r²SCAN on r²SCAN+rVV10 geometries gives a C atom (in a molecule with no bond to the surface; bonded to O and 2 C; one of 2 alike) of intact adsorbed hexafluoroacetylacetone (enol) on SiO2(101) (α-cristobalite, single SiOH: 4.9 nm⁻²) (surface concentration Γ = 0.61 nm⁻²) a Q_Bader of C (ground state) of 0.59 e and an initial-state C 1s CLS range over like atoms (max − min) of 0.08 eV.